DFT results

Within r2SCAN on r2SCAN+rVV10 geometries, a surface Ru atom (bonded to O and 9 Ru, and to C of the adsorbate; 1.1 Å below the adsorbate-free surface's top heavy atom; one of 2 alike) beside intact adsorbed 3-hexyne on (2×2)-O_hcp/Ru(0001) at θ_O = 0.25 (coverage 0.99 per nm²) is found to have a Bader charge on Ru in the ground state of 0.33 e and a Bader charge on Ru in the core-hole state, including the charge of the hole of -0.01 e.

A surface Ru atom (bonded to 6 Al and 4 Ru, and to N of the adsorbate; 0.2 Å above the adsorbate-free surface's top heavy atom) beside intact adsorbed HNMe2 on bare RuAl (110) substrate (coverage 1.00 per nm²) was studied in r2SCAN on r2SCAN+rVV10 geometries, where its Bader charge on Ru in the ground state equals -1.49 e and its Bader charge on Ru in the core-hole state, including the charge of the hole equals -1.36 e.